{"compound": "InMg2SbTe2", "space_group": "P63mc", "method": "G0W0@r²SCAN, with spin-orbit coupling where it matters, at 300 K", "density-of-states mass of the holes by G0W0 [mₑ]": 0.53}